Calculated properties

boron monoselenide (BSe) in R3m, no. 160, nanosheet, 4 ML by HISS → ionization energy 6.1 eV
ordered LaCuGe0.5Sn0.5 in P-6m2, no. 187 by DFT-LDA → theoretical band gap 0.0 eV
Cs2Rb2Na4SeS3 in I4mm by MACE-MPA-0 (machine-learned potential) → energy of formation -1.1 eV/atom
T′-La2CuO4 in I4/mmm, Se substituting for Cu, 1 in 5 by r2SCAN meta-GGA → density of states within about 0.4 eV of the Fermi level 0.139 states/eV per atom
Cu2CdSnS2Se2 in Fmm2, Bi substituting for Sn, 1 in 4 by rMS-RPBEl (remark: doubtful) → net spin moment of the cell 0.196 μB, largest spin moment on one atom 0.019 μB
TeSeO4 in Ima2 by r2SCAN meta-GGA → theoretical band gap 3.3 eV
Ir3In7 in Im-3m, Ru substituting for Ir, 1 in 12 by HSE06 hybrid DFT → theoretical gap between filled and empty levels 0.000 eV
KTlCdSnTe4 in I222, (010) surface, 4.2 Å film by r2SCAN meta-GGA → ionization energy 5.5 eV
Au5Zn2 in C2/c, no. 15, (001) slab, d_slab = 7.3 Å by HSE12 (remark: doubtful) → density of states within about 0.2 eV of the Fermi level 0.239 states/eV per atom
PRh4Si in R-3m, no. 166, S_{P}, on 1 of 4 sublattice sites by r2SCAN meta-GGA (remark: doubtful) → substitution energy 1.2 eV
ordered Ba0.5Sr0.25Ca0.25Se in P2/m, no. 10, S_{Se} (next to 3 Ba, 2 Ca and 1 Sr), on 1 of 24 sublattice sites by r2SCANh → theoretical widest gap near the Fermi level 2.899 eV, theoretical gap between filled and empty levels 2.899 eV
Hf2S2Se4Zr, S_{Se}[0] (next to 2 Hf and 1 Zr) in a sheet, cell size N_atoms = 27 by TASK → electron affinity 4.7 eV
Rh3W in P6_3/mmc, no. 194, Pd_{Rh}, on 1 of 18 sublattice sites by HSE06 hybrid DFT → substitution energy 0.6 eV
Au3Y4Zn in P4/mmm, no. 123, V_{Zn}[0], cell size N_atoms = 32 by r2SCAN meta-GGA → mean outward shift of the defect site's first shell of neighbours -0.039 Å, largest shift of a host atom 0.189 Å
C6Hf5Sc in C2/m, no. 12, (010) slab, d_slab = 9.8 Å by HSE12s → theoretical band gap 0.0 eV
HPd3Tl in Pm-3m, no. 221, Pb_{Tl}, on 1 of 7 sublattice sites by GGA-PBEsol → substitution energy -0.1 eV
C2Ge2Si3 in Cm, no. 8, C_{Ge}[0] (site 1 of 4), 42-atom cell, μi = μi(pure element) by DFT-LDA (remark: doubtful: it includes the strain energy of another functional's geometry) → defect formation energy -0.6 eV
As2Ga2InSb in Imm2, no. 44, (100) slab, d_slab = 4.2 Å by r2SCAN meta-GGA → electron affinity 3.7 eV
Ti4Pt3NiGe4 in Amm2, Sb substituting for Ge (next to 4 Pt), 1 in 8 by AM05 (remark: doubtful: it includes the strain energy of another functional's geometry) → substitution energy 0.8 eV
Ga2In9Mg in P4/mmm, no. 123 by GGA-PBEsol → density of states within about 0.4 eV of the Fermi level 0.416 states/eV per atom
LaYRu2Si2 in P4mm, Zr substituting for Y, 1 in 4 by rMS-RPBEl (remark: doubtful: it includes the strain energy of another functional's geometry) → substitution energy 0.4 eV
NZnZr2 in Cmcm, no. 63, (100) slab, d_slab = 4.9 Å by HSE06 hybrid DFT (remark: doubtful: it includes the strain energy of another functional's geometry) → surface energy 2.2 J/m2
Al4HfNi2Y in Amm2, no. 38 by HISS → theoretical band gap 0.0 eV
β-Ti3Au in Pm-3n, Co substituting for Au, 12.5% Co by r2SCAN meta-GGA → density of states within about 0.4 eV of the Fermi level 1.069 states/eV per atom